When nitrogen substituting for oxygen in amorphous indium gallium zinc oxide (In:Ga:Zn = 2:2:1) (defect charge state 0, N forming bonds of 1.97 Å with Zn and of 2.19 and 2.19 Å with In) is calculated with r²SCAN (remark: a learned potential made the glass), the Bader effective charge of that N is -1.15 e.
We ran r²SCAN on substitutional N on the O site in amorphous In-Zn-O (In:Zn = 1:5) (charge 0, with N bonded to Zn at 2.04 Å, Zn at 2.10 Å, In at 2.18 Å, In at 2.34 Å) (remark: a learned potential made the glass) and found that its Bader effective charge of that N is -1.25 e.
When N on O's site in amorphous In-Ga oxide (In:Ga = 1:2) (charge 0, with N bonded to Ga at 1.85 Å, Ga at 1.91 Å, In at 2.09 Å) is calculated with r²SCAN (remark: a learned potential made the glass), the Bader effective charge of that N is -1.16 e.
We ran r²SCAN on N on O's site in amorphous In-Ga-Zn oxide (In:Ga:Zn = 5:1:3) (charge 0, with N bonded to Ga at 1.90 Å, Zn at 1.91 Å, Zn at 1.93 Å) (remark: a learned potential made the glass) and found that its Bader effective charge of that N is -1.17 e.
When nitrogen incorporated in place of oxygen in a low-density amorphous InGaZnO4 network (mass density 5.24 g/cm³) (in the 0 charge state, N bonding to Zn, Zn and In at 1.89, 1.91 and 2.10 Å, respectively) is calculated with r²SCAN (remark: a learned potential made the glass), the Bader effective charge of that N is -1.06 e.
When substitutional N on the O site in amorphous Ga-Zn-O (Ga:Zn = 5:1) (net charge 0, N-Ga bond distances: 1.83/1.91/1.92 Å) is calculated with r²SCAN (remark: a learned potential made the glass), the Bader effective charge of that N is -1.16 e.
When substitutional N on the O site in amorphous In-Zn-O (In:Zn = 2:1) (net charge 0, N-In bond distances: 2.11/2.15/2.16 Å) is calculated with r²SCAN (remark: a learned potential made the glass), the Bader effective charge of that N is -1.14 e.
We ran r²SCAN on N_O in a-Ga2O3 (net charge 0, N-Ga bond distances: 1.90/1.95/2.00 Å) (remark: a learned potential made the glass) and found that its Bader effective charge of that N is -1.18 e.
We ran r²SCAN on N on O's site in amorphous In-Ga-Zn oxide (In:Ga:Zn = 5:1:6) (charge 0, with N bonded to Zn at 1.93 Å, In at 2.07 Å, In at 2.12 Å) (remark: a learned potential made the glass) and found that its Bader effective charge of that N is -1.10 e.
We ran r²SCAN on nitrogen substituting for oxygen in amorphous indium gallium zinc oxide (In:Ga:Zn = 3:2:1) (defect charge state 0, N forming bonds of 1.92 Å with Ga and of 2.14 and 2.16 Å with In) (remark: a learned potential made the glass) and found that its Bader effective charge of that N is -1.13 e.
We ran r²SCAN on substitutional N on the O site in amorphous In-Zn-O (In:Zn = 5:1) (charge 0, with N bonded to Zn at 1.94 Å, In at 2.22 Å, In at 2.44 Å, In at 2.45 Å) (remark: a learned potential made the glass) and found that its Bader effective charge of that N is -1.21 e.
We ran r²SCAN on nitrogen substituting for oxygen in amorphous indium gallium zinc oxide (In:Ga:Zn = 1:4:1) (charge 0, with N bonded to Zn at 1.97 Å, Ga at 2.00 Å, Zn at 2.02 Å, In at 2.17 Å) (remark: a learned potential made the glass) and found that its Bader effective charge of that N is -1.23 e.
We ran r²SCAN on nitrogen substituting for oxygen in amorphous indium gallium zinc oxide (In:Ga:Zn = 1:3:2) (defect charge state 0, N forming bonds of 1.92 Å with Ga and of 2.12 and 2.12 Å with In) (remark: a learned potential made the glass) and found that its Bader effective charge of that N is -1.14 e.
We ran r²SCAN on N_O in a-In2O3 (charge 0, with N bonded to In at 2.11 Å, In at 2.22 Å, In at 2.23 Å, In at 2.27 Å) (remark: a learned potential made the glass) and found that its Bader effective charge of that N is -1.22 e.
We ran r²SCAN on substitutional N on the O site in amorphous In-Ga-O (In:Ga = 1:1) (in the 0 charge state, N bonding to Ga, Ga and In at 1.91, 1.96 and 2.13 Å, respectively) (remark: a learned potential made the glass) and found that its Bader effective charge of that N is -1.16 e.
We ran r²SCAN on substitutional N on the O site in amorphous In-Ga-O (In:Ga = 2:1) (defect charge state 0, N forming bonds of 1.94 Å with Ga and of 2.08 and 2.19 Å with In) (remark: a learned potential made the glass) and found that its Bader effective charge of that N is -1.14 e.
We ran r²SCAN on substitutional N on the O site in amorphous Ga-Zn-O (Ga:Zn = 1:1) (in the 0 charge state, N bonding to Ga, Ga and Zn at 1.89, 1.91 and 1.93 Å, respectively) (remark: a learned potential made the glass) and found that its Bader effective charge of that N is -1.17 e.
When substitutional N on the O site in amorphous Ga-Zn-O (Ga:Zn = 1:5) (charge 0, with N bonded to Zn at 1.89 Å, Zn at 1.95 Å, Zn at 1.96 Å, Zn at 2.14 Å) is calculated with r²SCAN (remark: a learned potential made the glass), the Bader effective charge of that N is -1.20 e.
When substitutional N on the O site in amorphous In-Ga-O (In:Ga = 1:5) (in the 0 charge state, N bonding to Ga, Ga and In at 1.87, 1.89 and 2.14 Å, respectively) is calculated with r²SCAN (remark: a learned potential made the glass), the Bader effective charge of that N is -1.13 e.
When nitrogen substituting for oxygen in amorphous indium gallium zinc oxide (In:Ga:Zn = 2:1:2) (charge 0, with N bonded to Ga at 1.92 Å, Zn at 1.97 Å, Zn at 2.06 Å, Zn at 2.06 Å) is calculated with r²SCAN (remark: a learned potential made the glass), the Bader effective charge of that N is -1.23 e.
When nitrogen substituting for oxygen in amorphous indium gallium zinc oxide (In:Ga:Zn = 4:1:1) (net charge 0, N-In bond distances: 2.14/2.17/2.19 Å) is calculated with r²SCAN (remark: a learned potential made the glass), the Bader effective charge of that N is -1.09 e.
When nitrogen substituting for oxygen in amorphous indium gallium zinc oxide (In:Ga:Zn = 3:1:1) (charge 0, with N bonded to In at 2.14 Å, In at 2.23 Å, In at 2.28 Å, In at 2.60 Å) is calculated with r²SCAN (remark: a learned potential made the glass), the Bader effective charge of that N is -1.21 e.
We ran r²SCAN on N on O's site in amorphous In-Zn oxide (In:Zn = 1:2) (charge 0, with N bonded to Zn at 1.95 Å, Zn at 1.95 Å, Zn at 1.96 Å, In at 2.12 Å) (remark: a learned potential made the glass) and found that its Bader effective charge of that N is -1.31 e.
We ran r²SCAN on N on O's site in amorphous In-Ga-Zn oxide (In:Ga:Zn = 1:1:4) (charge 0, with N bonded to Zn at 1.99 Å, Zn at 2.01 Å, Zn at 2.03 Å, Zn at 2.08 Å) (remark: a learned potential made the glass) and found that its Bader effective charge of that N is -1.23 e.
We ran r²SCAN on nitrogen substituting for oxygen in amorphous indium gallium zinc oxide (In:Ga:Zn = 10:1:1) (charge 0, with N bonded to In at 2.13 Å, Zn at 2.17 Å, In at 2.21 Å, In at 2.32 Å) (remark: a learned potential made the glass) and found that its Bader effective charge of that N is -1.19 e.
When N on O's site in amorphous In-Ga-Zn oxide (In:Ga:Zn = 1:2:1) (charge 0, with N bonded to Ga at 1.93 Å, Ga at 1.96 Å, Ga at 2.01 Å, Zn at 2.49 Å) is calculated with r²SCAN (remark: a learned potential made the glass), the Bader effective charge of that N is -1.21 e.
We ran r²SCAN on nitrogen substituting for oxygen in amorphous indium gallium zinc oxide (In:Ga:Zn = 2:1:1) (charge 0, with N bonded to Ga at 1.90 Å, Ga at 1.91 Å, Ga at 1.96 Å, Zn at 2.39 Å) (remark: a learned potential made the glass) and found that its Bader effective charge of that N is -1.24 e.
We ran r²SCAN on N on O's site in amorphous In-Ga-Zn oxide (In:Ga:Zn = 2:1:3) (charge 0, with N bonded to In at 2.12 Å, In at 2.19 Å, In at 2.21 Å) (remark: a learned potential made the glass) and found that its Bader effective charge of that N is -1.12 e.